Compound  Symmetry  System  Functional  Remark  Result
monoclinic ordered Cs$_2$PdTe$_{1.5}$Se$_{0.5}$  C2/m, No. 12  0% unlike-species pairs, Cm ordering  DFT (PBEsol)  -  speed of sound (longitudinal, polycrystalline) 2.333 km/s; polycrystalline transverse sound velocity 0.954 km/s; Debye temperature (elastic) 98.08 K
In2PbMgCl6  R-3  -  MACE-MPA-0 (machine-learned potential)  -  formation energy -1.33 eV atom⁻¹
orthorhombic Ga1 Re5  Cmmm, No. 65  -  DFT (r2SCAN)  -  N(E) within ~0.2 eV of E$_F$ 0.887 states/eV per atom; G$_H$ 71.30 GPa; Hill-averaged Young's modulus 199.1 GPa; Poisson's ratio (Hill) 0.396; speed of sound (longitudinal, polycrystalline) 4.686 km/s; polycrystalline transverse sound velocity 1.943 km/s
rhombohedral Ru4 Sb1 Y3  R$\bar{3}$m, No. 166  -  DFT (r2SCAN)  -  formation energy -0.37 eV atom⁻¹
monoclinic Ga1 Mg1 Pd1  P2$_1$/c, No. 14  -  hybrid DFT (HSE06)  -  N(E) within ~0.4 eV of E$_F$ 0.225 states/eV per atom
tetragonal Ba4 O8 Sn1 W1  P4/mmm, No. 123  -  DFT (r2SCAN)  doubtful: two programs disagree under PBEsol  Ba-site bond distance averaged over the first neighbor shell 2.666 Å
monoclinic ordered Sc$_3$Sn$_{0.5}$Ge$_{0.5}$S$_2$  C2/m, No. 12  -1% uniaxial strain parallel to [010]  DFT (r2SCAN)  -  atomic volume 19.4 Å3/atom
monoclinic Al2 N4 Sn1 Zn1  Cm, No. 8  -  PET-OMat-S (machine-learned potential)  -  polycrystalline transverse sound velocity 4.175 km/s; Debye temperature (elastic) 601.2 K